Relaxed structures from a DFT study of these cases, among others:
- the reaction OH(surface) + HF(g) → F(surface) + H2O(g) on hydroxylated monoclinic HfO2(001), with 7.6 bridging OH per nm², after replacing 0.9 OH per nm² by F
- the reaction OH(surface) + 1/2 F2(g) → F(surface) + 1/2 O2(g) + 1/2 H2(g) on hydroxylated monoclinic HfO2(001), with 7.6 bridging OH per nm², after replacing 0.9 OH per nm² by F
- the reaction OH(surface) + HF(g) → F(surface) + H2O(g) on hydroxylated monoclinic HfO2(001), with 7.6 bridging OH per nm², after replacing 1.9 OH per nm² by F
- the reaction OH(surface) + 1/2 F2(g) → F(surface) + 1/2 O2(g) + 1/2 H2(g) on hydroxylated monoclinic HfO2(001), with 7.6 bridging OH per nm², after replacing 1.9 OH per nm² by F
- the reaction OH(surface) + HF(g) → F(surface) + H2O(g) on hydroxylated monoclinic HfO2(001), with 7.6 bridging OH per nm², after replacing 3.8 OH per nm² by F
- the reaction OH(surface) + 1/2 F2(g) → F(surface) + 1/2 O2(g) + 1/2 H2(g) on hydroxylated monoclinic HfO2(001), with 7.6 bridging OH per nm², after replacing 3.8 OH per nm² by F
- the reaction OH(surface) + HF(g) → F(surface) + H2O(g) on hydroxylated monoclinic HfO2(001), with 7.6 bridging OH per nm², after replacing 5.7 OH per nm² by F
- the reaction OH(surface) + 1/2 F2(g) → F(surface) + 1/2 O2(g) + 1/2 H2(g) on hydroxylated monoclinic HfO2(001), with 7.6 bridging OH per nm², after replacing 5.7 OH per nm² by F

They can include metastable forms and reference structures, such as a clean host or a free molecule. Learned potentials proposed many of the starting structures, and made any amorphous part.

The surface at one coverage (FH15Hf32O71), relaxed in r2SCAN+rVV10 with the first 36 atoms held:
119
Lattice="10.179 0 0 0 10.3684 0 0 0 31" pbc="T T F"
H 3.292 1.962 2
H 8.381 1.962 2.001
H 3.289 7.146 2
H 8.379 7.145 2
O 3.831 1.323 2.473
O 8.92 1.323 2.473
O 3.829 6.508 2.472
O 8.919 6.507 2.472
H 0.565 0.193 2.641
H 5.654 0.192 2.641
H 0.564 5.377 2.64
H 5.653 5.374 2.643
O 4.339 3.886 2.775
O 9.429 3.885 2.775
O 4.34 9.069 2.774
O 9.429 9.069 2.774
O 1.188 0.791 3.1
O 6.277 0.791 3.099
O 1.187 5.975 3.099
O 6.276 5.973 3.1
Hf 2.993 4.966 3.691
Hf 8.083 4.966 3.691
Hf 2.994 10.15 3.691
Hf 8.083 10.15 3.691
Hf 5.069 2.405 3.925
Hf 10.159 2.406 3.925
Hf 5.069 7.59 3.924
Hf 10.158 7.59 3.924
O 1.733 3.438 4.218
O 6.823 3.437 4.218
O 1.733 8.621 4.218
O 6.823 8.621 4.218
O 3.591 1.225 5.029
O 8.681 1.225 5.029
O 3.591 6.409 5.028
O 8.681 6.409 5.028
O 4.032 3.886 5.312
O 9.121 3.886 5.312
O 4.032 9.071 5.312
O 9.122 9.071 5.312
O 0.815 1.643 5.836
O 5.904 1.643 5.835
O 0.815 6.827 5.833
O 5.904 6.827 5.835
Hf 2.463 2.77 6.204
Hf 7.551 2.77 6.204
Hf 2.461 7.955 6.203
Hf 7.552 7.954 6.203
Hf 4.699 0.217 6.655
Hf 9.789 0.217 6.655
Hf 4.7 5.4 6.655
Hf 9.789 5.401 6.654
O 1.299 4.258 6.946
O 6.387 4.257 6.95
O 1.298 9.444 6.947
O 6.387 9.442 6.947
O 3.132 1.328 7.599
O 8.221 1.329 7.597
O 3.132 6.513 7.596
O 8.221 6.511 7.597
O 3.624 3.839 7.88
O 8.711 3.843 7.879
O 3.621 9.026 7.879
O 8.711 9.024 7.877
O 0.362 0.907 8.534
O 5.455 0.905 8.532
O 0.366 6.09 8.527
O 5.451 6.088 8.534
Hf 2.058 4.949 8.82
Hf 7.144 4.949 8.824
Hf 2.056 10.134 8.824
Hf 7.147 10.131 8.819
Hf 4.291 2.398 9.275
Hf 9.381 2.408 9.269
Hf 4.285 7.585 9.27
Hf 9.38 7.581 9.271
O 0.862 3.512 9.625
O 5.953 3.505 9.632
O 0.859 8.695 9.625
O 5.949 8.696 9.625
O 2.718 1.28 10.174
O 7.81 1.28 10.171
O 2.713 6.463 10.17
O 7.8 6.469 10.169
O 3.173 3.943 10.444
O 8.262 3.951 10.448
O 3.169 9.128 10.445
O 8.265 9.125 10.443
O 5.014 1.743 11.273
O 10.091 1.762 11.263
O 5.002 6.943 11.259
O 10.093 6.93 11.257
Hf 1.681 2.767 11.547
Hf 6.773 2.759 11.549
Hf 1.671 7.945 11.548
Hf 6.76 7.94 11.541
Hf 3.746 0.212 11.799
Hf 8.847 0.223 11.771
Hf 3.746 5.403 11.791
Hf 8.825 5.412 11.803
O 0.471 4.392 12.343
O 5.568 4.394 12.331
O 0.473 9.586 12.324
O 5.572 9.572 12.364
O 2.412 1.31 12.721
O 7.505 1.279 12.723
O 2.412 6.492 12.719
O 7.454 6.48 12.705
H 1.087 4.979 12.824
H 6.185 5.002 12.789
H 1.085 10.161 12.824
H 6.2 10.206 12.769
F 8.012 9.034 12.919
O 7.998 3.85 13.001
O 2.91 3.864 13
O 2.902 9.044 13.002
H 3.432 3.22 13.486
H 8.532 3.22 13.491
H 3.41 8.404 13.506

The surface at one coverage (F2H14Hf32O70), relaxed in r2SCAN+rVV10 with the first 36 atoms held:
118
Lattice="10.179 0 0 0 10.3684 0 0 0 31" pbc="T T F"
H 3.292 1.962 2
H 8.381 1.962 2.001
H 3.289 7.146 2
H 8.379 7.145 2
O 3.831 1.323 2.473
O 8.92 1.323 2.473
O 3.829 6.508 2.472
O 8.919 6.507 2.472
H 0.565 0.193 2.641
H 5.654 0.192 2.641
H 0.564 5.377 2.64
H 5.653 5.374 2.643
O 4.339 3.886 2.775
O 9.429 3.885 2.775
O 4.34 9.069 2.774
O 9.429 9.069 2.774
O 1.188 0.791 3.1
O 6.277 0.791 3.099
O 1.187 5.975 3.099
O 6.276 5.973 3.1
Hf 2.993 4.966 3.691
Hf 8.083 4.966 3.691
Hf 2.994 10.15 3.691
Hf 8.083 10.15 3.691
Hf 5.069 2.405 3.925
Hf 10.159 2.406 3.925
Hf 5.069 7.59 3.924
Hf 10.158 7.59 3.924
O 1.733 3.438 4.218
O 6.823 3.437 4.218
O 1.733 8.621 4.218
O 6.823 8.621 4.218
O 3.591 1.225 5.029
O 8.681 1.225 5.029
O 3.591 6.409 5.028
O 8.681 6.409 5.028
O 4.032 3.886 5.312
O 9.122 3.887 5.312
O 4.033 9.071 5.312
O 9.121 9.07 5.312
O 0.815 1.643 5.833
O 5.904 1.643 5.836
O 0.815 6.826 5.835
O 5.904 6.827 5.833
Hf 2.461 2.771 6.203
Hf 7.553 2.769 6.204
Hf 2.463 7.953 6.204
Hf 7.55 7.955 6.203
Hf 4.7 0.216 6.655
Hf 9.789 0.217 6.654
Hf 4.7 5.401 6.654
Hf 9.789 5.401 6.655
O 1.297 4.259 6.95
O 6.389 4.258 6.945
O 1.299 9.442 6.945
O 6.387 9.443 6.949
O 3.132 1.33 7.597
O 8.222 1.327 7.598
O 3.132 6.511 7.598
O 8.222 6.514 7.596
O 3.62 3.844 7.879
O 8.713 3.838 7.879
O 3.623 9.022 7.879
O 8.71 9.028 7.879
O 0.368 0.904 8.527
O 5.45 0.904 8.536
O 0.36 6.089 8.536
O 5.458 6.088 8.527
Hf 2.054 4.95 8.827
Hf 7.148 4.947 8.818
Hf 2.058 10.131 8.818
Hf 7.144 10.134 8.827
Hf 4.287 2.408 9.267
Hf 9.381 2.394 9.274
Hf 4.291 7.578 9.274
Hf 9.376 7.592 9.267
O 0.863 3.504 9.629
O 5.952 3.511 9.623
O 0.862 8.695 9.623
O 5.953 8.688 9.629
O 2.718 1.278 10.17
O 7.802 1.283 10.172
O 2.713 6.467 10.172
O 7.808 6.463 10.169
O 8.267 3.938 10.445
O 3.178 9.122 10.445
O 3.17 3.949 10.45
O 8.259 9.134 10.45
O 10.1 1.734 11.261
O 4.998 1.766 11.255
O 5.011 6.919 11.261
O 10.088 6.95 11.255
Hf 6.76 2.761 11.544
Hf 1.67 7.945 11.544
Hf 1.673 2.757 11.552
Hf 6.763 7.941 11.552
Hf 3.755 0.225 11.771
Hf 8.823 0.223 11.811
Hf 3.733 5.408 11.811
Hf 8.845 5.409 11.771
O 0.472 4.401 12.314
O 5.562 9.585 12.314
O 5.564 4.385 12.366
O 0.475 9.569 12.366
O 2.414 1.281 12.721
O 7.454 1.301 12.704
O 2.365 6.485 12.704
O 7.504 6.465 12.721
H 1.083 4.991 12.8
H 6.19 5.016 12.778
H 1.101 10.201 12.778
H 6.173 10.177 12.798
F 8.01 3.855 12.92
F 2.92 9.039 12.92
O 2.898 3.851 13.002
O 7.988 9.035 13.002
H 3.41 3.227 13.521
H 8.5 8.41 13.521

The surface at one coverage (F4H12Hf32O68), relaxed in r2SCAN+rVV10 with the first 36 atoms held:
116
Lattice="10.179 0 0 0 10.3684 0 0 0 31" pbc="T T F"
H 3.292 1.962 2
H 8.381 1.962 2.001
H 3.289 7.146 2
H 8.379 7.145 2
O 3.831 1.323 2.473
O 8.92 1.323 2.473
O 3.829 6.508 2.472
O 8.919 6.507 2.472
H 0.565 0.193 2.641
H 5.654 0.192 2.641
H 0.564 5.377 2.64
H 5.653 5.374 2.643
O 4.339 3.886 2.775
O 9.429 3.885 2.775
O 4.34 9.069 2.774
O 9.429 9.069 2.774
O 1.188 0.791 3.1
O 6.277 0.791 3.099
O 1.187 5.975 3.099
O 6.276 5.973 3.1
Hf 2.993 4.966 3.691
Hf 8.083 4.966 3.691
Hf 2.994 10.15 3.691
Hf 8.083 10.15 3.691
Hf 5.069 2.405 3.925
Hf 10.159 2.406 3.925
Hf 5.069 7.59 3.924
Hf 10.158 7.59 3.924
O 1.733 3.438 4.218
O 6.823 3.437 4.218
O 1.733 8.621 4.218
O 6.823 8.621 4.218
O 3.591 1.225 5.029
O 8.681 1.225 5.029
O 3.591 6.409 5.028
O 8.681 6.409 5.028
O 4.032 3.886 5.312
O 9.122 3.886 5.313
O 4.032 9.07 5.312
O 9.122 9.071 5.312
O 0.815 1.643 5.834
O 5.904 1.643 5.834
O 0.815 6.827 5.834
O 5.904 6.827 5.834
Hf 2.462 2.771 6.204
Hf 7.551 2.77 6.203
Hf 2.462 7.955 6.203
Hf 7.551 7.955 6.203
Hf 4.7 0.217 6.655
Hf 9.789 0.217 6.655
Hf 4.7 5.401 6.655
Hf 9.789 5.401 6.655
O 1.298 4.258 6.948
O 6.388 4.258 6.948
O 1.298 9.442 6.948
O 6.388 9.442 6.948
O 3.133 1.329 7.597
O 8.222 1.329 7.597
O 3.133 6.514 7.597
O 8.222 6.514 7.597
O 3.622 3.843 7.88
O 8.711 3.843 7.88
O 3.622 9.028 7.88
O 8.711 9.027 7.88
O 0.365 0.904 8.531
O 5.454 0.904 8.531
O 0.365 6.088 8.531
O 5.454 6.088 8.531
Hf 2.056 4.947 8.824
Hf 7.145 4.947 8.824
Hf 2.056 10.131 8.824
Hf 7.145 10.131 8.824
Hf 4.287 2.401 9.268
Hf 9.377 2.401 9.268
Hf 4.287 7.585 9.268
Hf 9.377 7.585 9.268
O 0.865 3.504 9.626
O 5.955 3.504 9.626
O 0.865 8.688 9.626
O 5.955 8.688 9.626
O 2.716 1.28 10.169
O 7.806 1.28 10.169
O 2.716 6.464 10.169
O 7.806 6.464 10.169
O 3.175 3.942 10.454
O 8.265 3.942 10.454
O 3.175 9.126 10.454
O 8.265 9.126 10.454
O 5.002 1.748 11.249
O 10.091 1.748 11.249
O 5.002 6.933 11.249
O 10.091 6.933 11.249
Hf 1.661 2.759 11.552
Hf 6.751 2.759 11.551
Hf 1.661 7.943 11.551
Hf 6.751 7.943 11.551
Hf 3.739 0.232 11.791
Hf 8.829 0.232 11.791
Hf 3.739 5.416 11.791
Hf 8.829 5.416 11.791
O 0.464 4.391 12.341
O 5.553 4.391 12.341
O 0.464 9.576 12.341
O 5.553 9.576 12.341
O 2.37 1.283 12.703
O 7.46 1.283 12.703
O 2.371 6.468 12.703
O 7.46 6.468 12.703
H 1.082 5.018 12.774
H 6.171 5.018 12.774
H 1.082 10.202 12.774
H 6.171 10.203 12.773
F 2.902 3.852 12.927
F 7.991 3.852 12.926
F 2.902 9.036 12.926
F 7.991 9.036 12.926

The surface at one coverage (F6H10Hf32O66), relaxed in r2SCAN+rVV10 with the first 36 atoms held:
114
Lattice="10.179 0 0 0 10.3684 0 0 0 31" pbc="T T F"
H 3.292 1.962 2
H 8.381 1.962 2.001
H 3.289 7.146 2
H 8.379 7.145 2
O 3.831 1.323 2.473
O 8.92 1.323 2.473
O 3.829 6.508 2.472
O 8.919 6.507 2.472
H 0.565 0.193 2.641
H 5.654 0.192 2.641
H 0.564 5.377 2.64
H 5.653 5.374 2.643
O 4.339 3.886 2.775
O 9.429 3.885 2.775
O 4.34 9.069 2.774
O 9.429 9.069 2.774
O 1.188 0.791 3.1
O 6.277 0.791 3.099
O 1.187 5.975 3.099
O 6.276 5.973 3.1
Hf 2.993 4.966 3.691
Hf 8.083 4.966 3.691
Hf 2.994 10.15 3.691
Hf 8.083 10.15 3.691
Hf 5.069 2.405 3.925
Hf 10.159 2.406 3.925
Hf 5.069 7.59 3.924
Hf 10.158 7.59 3.924
O 1.733 3.438 4.218
O 6.823 3.437 4.218
O 1.733 8.621 4.218
O 6.823 8.621 4.218
O 3.591 1.225 5.029
O 8.681 1.225 5.029
O 3.591 6.409 5.028
O 8.681 6.409 5.028
O 4.032 3.885 5.314
O 9.121 3.886 5.314
O 4.032 9.069 5.313
O 9.121 9.07 5.314
O 0.818 1.639 5.83
O 5.908 1.638 5.828
O 0.818 6.823 5.829
O 5.908 6.823 5.827
Hf 2.461 2.77 6.204
Hf 7.551 2.77 6.204
Hf 2.461 7.954 6.203
Hf 7.551 7.954 6.204
Hf 4.7 0.219 6.654
Hf 9.789 0.218 6.655
Hf 4.7 5.403 6.653
Hf 9.789 5.402 6.655
O 1.295 4.253 6.951
O 6.384 4.253 6.952
O 1.295 9.437 6.951
O 6.384 9.437 6.952
O 3.133 1.33 7.599
O 8.224 1.331 7.601
O 3.133 6.514 7.599
O 8.224 6.515 7.6
O 3.621 3.844 7.884
O 8.709 3.846 7.883
O 3.621 9.029 7.883
O 8.709 9.03 7.883
O 0.373 0.915 8.521
O 5.465 0.922 8.514
O 0.373 6.099 8.52
O 5.465 6.106 8.514
Hf 2.055 4.947 8.823
Hf 7.143 4.946 8.825
Hf 2.055 10.131 8.823
Hf 7.143 10.13 8.825
Hf 4.292 2.401 9.271
Hf 9.377 2.399 9.272
Hf 4.292 7.585 9.271
Hf 9.377 7.583 9.272
O 0.853 3.52 9.632
O 5.937 3.53 9.636
O 0.853 8.704 9.632
O 5.937 8.714 9.636
O 2.721 1.278 10.174
O 7.792 1.281 10.177
O 2.721 6.462 10.174
O 7.792 6.465 10.177
O 3.162 3.939 10.46
O 8.263 3.934 10.462
O 3.162 9.124 10.46
O 8.263 9.118 10.462
O 5.039 1.688 11.23
O 10.11 1.729 11.223
O 5.039 6.872 11.23
O 10.11 6.913 11.223
Hf 1.647 2.775 11.554
Hf 6.771 2.752 11.552
Hf 6.771 7.936 11.551
Hf 1.647 7.959 11.554
Hf 8.813 0.246 11.807
Hf 3.723 0.253 11.787
Hf 3.723 5.437 11.787
Hf 8.813 5.43 11.807
F 5.425 4.26 12.252
F 5.425 9.444 12.252
O 0.428 4.371 12.376
O 0.428 9.555 12.376
O 2.376 1.313 12.705
O 7.569 1.402 12.725
O 2.376 6.497 12.704
O 7.569 6.586 12.724
F 2.88 3.887 12.94
F 7.85 3.957 12.929
H 1.039 4.966 12.852
F 2.88 9.071 12.94
F 7.85 9.141 12.929
H 1.039 10.151 12.852

The surface at one coverage (F8H8Hf32O64), relaxed in r2SCAN+rVV10 with the first 36 atoms held:
112
Lattice="10.179 0 0 0 10.3684 0 0 0 31" pbc="T T F"
H 3.292 1.962 2
H 8.381 1.962 2.001
H 3.289 7.146 2
H 8.379 7.145 2
O 3.831 1.323 2.473
O 8.92 1.323 2.473
O 3.829 6.508 2.472
O 8.919 6.507 2.472
H 0.565 0.193 2.641
H 5.654 0.192 2.641
H 0.564 5.377 2.64
H 5.653 5.374 2.643
O 4.339 3.886 2.775
O 9.429 3.885 2.775
O 4.34 9.069 2.774
O 9.429 9.069 2.774
O 1.188 0.791 3.1
O 6.277 0.791 3.099
O 1.187 5.975 3.099
O 6.276 5.973 3.1
Hf 2.993 4.966 3.691
Hf 8.083 4.966 3.691
Hf 2.994 10.15 3.691
Hf 8.083 10.15 3.691
Hf 5.069 2.405 3.925
Hf 10.159 2.406 3.925
Hf 5.069 7.59 3.924
Hf 10.158 7.59 3.924
O 1.733 3.438 4.218
O 6.823 3.437 4.218
O 1.733 8.621 4.218
O 6.823 8.621 4.218
O 3.591 1.225 5.029
O 8.681 1.225 5.029
O 3.591 6.409 5.028
O 8.681 6.409 5.028
O 4.033 3.882 5.31
O 9.121 3.888 5.315
O 4.031 9.072 5.314
O 9.122 9.066 5.31
O 0.818 1.641 5.826
O 5.905 1.641 5.833
O 0.816 6.825 5.832
O 5.908 6.826 5.826
Hf 2.461 2.772 6.204
Hf 7.55 2.773 6.201
Hf 2.46 7.957 6.201
Hf 7.55 7.956 6.204
Hf 9.799 0.211 6.648
Hf 4.71 5.395 6.648
Hf 4.694 0.223 6.657
Hf 9.783 5.408 6.657
O 1.296 4.265 6.941
O 6.393 4.256 6.944
O 1.303 9.44 6.944
O 6.385 9.449 6.94
O 3.128 1.333 7.604
O 8.222 1.326 7.604
O 3.133 6.51 7.604
O 8.218 6.518 7.603
O 3.621 3.844 7.879
O 8.709 3.84 7.886
O 3.619 9.024 7.886
O 8.711 9.028 7.879
O 0.378 0.911 8.498
O 5.454 0.92 8.53
O 0.365 6.104 8.53
O 5.468 6.095 8.498
Hf 2.057 4.959 8.805
Hf 7.152 4.957 8.836
Hf 2.063 10.141 8.836
Hf 7.146 10.143 8.805
Hf 4.274 2.401 9.294
Hf 9.367 2.371 9.253
Hf 4.277 7.555 9.253
Hf 9.364 7.586 9.294
O 0.858 3.491 9.582
O 5.937 3.545 9.645
O 0.847 8.729 9.645
O 5.948 8.675 9.582
O 2.748 1.235 10.2
O 7.779 1.289 10.185
O 7.838 6.419 10.199
O 2.689 6.473 10.185
O 3.134 3.966 10.441
O 8.224 9.15 10.441
O 8.29 3.901 10.467
O 3.201 9.085 10.467
O 10.175 1.629 11.18
O 5.021 1.753 11.245
O 5.086 6.813 11.18
O 10.11 6.937 11.245
Hf 1.561 2.919 11.509
Hf 6.65 8.104 11.509
Hf 6.741 2.802 11.56
Hf 1.652 7.986 11.56
Hf 3.848 0.164 11.78
Hf 8.788 0.283 11.801
Hf 8.938 5.348 11.78
Hf 3.699 5.467 11.801
O 0.353 4.296 12.178
O 5.443 9.48 12.178
F 5.388 4.283 12.279
F 0.299 9.468 12.279
F 2.496 1.464 12.748
O 7.609 1.491 12.734
F 7.585 6.648 12.748
O 2.519 6.675 12.734
F 2.85 3.928 12.92
F 7.76 4.117 12.938
F 7.939 9.112 12.92
F 2.67 9.301 12.938
